First-principles data

formula & symmetry & functional & calculated band gap [eV] & observed \\
\hline
In$_2$O$_3$ & R$\bar{3}$ & PBEsol & 1.20 & In2O3 (Ia-3): band gap = 2.7 eV \\